crystal, space group, system, functional, remark, result
Zn2Sn3O8, P63mc, -1% biaxial strain in the (0001) plane, PBEsol, -, lattice constant a 6.205 Å; lattice constant c 9.411 Å; density 6.507 g/cm³; mean distance to the nearest neighbour 2.023 Å; shortest distance from O to its first shell of neighbours 1.991 Å; longest distance from O to its first shell of neighbours 2.259 Å
AlNbCSi, R3m, -, SevenNet-l3i5 (machine-learned potential), doubtful: it relaxed to a cell whose proportions differ from the given one's by over 8%, lowest optical phonon at the zone centre (negative if imaginary) 146.7 cm⁻¹
ReTiS2Se2, P3m1, on the lattice of SnReS2Se2, LDA, -, magnetic moment 0.00 μB/atom
InAg4Y, F-43m, -, LDA, -, lattice constant a 7.662 Å; density 9.380 g/cm³; mean distance to the nearest neighbour 2.864 Å; shortest distance from Ag to its first shell of neighbours 2.708 Å; longest distance from Ag to its first shell of neighbours 2.710 Å